Calculated properties

hexagonal RbFr₂Sb (0001) (P6₃/mmc), 12.0 Å slab; PBEsol; conduction band minimum below the vacuum level: 1.87 eV